Computed values

* P on Si's site near the interface of nitrided SiO2 on the polar faces of 4H-SiC, 5.8 Å deep on the 4H-SiC side of interface 1, nitrided SiO2/Si-face 4H-SiC(0001): r²SCAN (remark: one site in one model; shallow levels aren't counted) thermodynamically stable charge state over the entire 4H-SiC band gap 1 e